Computed values

According to EAM (force field), Ag$_{8}$Au$_{3}$Cu [C2/m] (remark: doubtful: the cell and its end members may not have kept one structure) has an alloy formation enthalpy from the Immm parent compounds AuAg$_{2}$ and CuAg$_{2}$ of -4.544 meV atom⁻¹.